Computed values

Ti$_3$PtC (Cmcm) by r²SCAN -> magnetic moment 0.00 μB/atom
Dy$_5$Si$_2$BO$_{13}$ (Pm) by r²SCAN (remark: 4f moments left out) -> magnetic moment 0.00 μB/atom
Lu$_2$Si$_2$O$_7$ (C2/m) by r²SCAN -> magnetic moment 0.00 μB/atom
gamma′-U$_2$Mo by r²SCAN+rVV10 -> magnetic moment 0.00 μB/atom
ordered SnSe$_{0.5}$S$_{0.5}$ (Pmn2$_1$) by r²SCAN+rVV10 -> magnetic moment 0.00 μB/atom
Ba$_{24}$Sr$_{11}$InO$_{36}$ (Pm) by r²SCAN (remark: the magnetic order is undecided) -> magnetic moment 0.01 μB/atom
PdV2O6 (P-1) by r²SCAN -> magnetic moment 0.00 μB/atom
Ti$_8$CO$_4$ (P-4m2) by r²SCAN -> magnetic moment 0.00 μB/atom
LiBi$_3$S$_5$ (C2/m) by r²SCAN -> magnetic moment 0.00 μB/atom
Zr$_4$Ta$_2$C$_5$ (C2/m) by r²SCAN -> magnetic moment 0.00 μB/atom
ordered Mg$_2$Sn$_{0.0625}$Si$_{0.9375}$ (Im-3m) by r²SCANh -> magnetic moment 0.00 μB/atom
Pr$_3$Pt$_3$Sb$_4$ (I-43d) by r²SCAN (remark: 4f moments left out) -> magnetic moment 0.00 μB/atom
Fe$_5$Si$_2$B (I4/mcm) by GGA-PBEsol (remark: the magnetic order is undecided) -> magnetic moment 0.96 μB/atom
Ti$_5$Al$_2$CN$_2$ (R-3m) by r²SCAN -> magnetic moment 0.00 μB/atom
MgHg2CdS4 (I-42m) by HSEsol -> magnetic moment 0.00 μB/atom
Ga$_8$Ge (Fmmm) by r²SCAN+rVV10 -> magnetic moment 0.00 μB/atom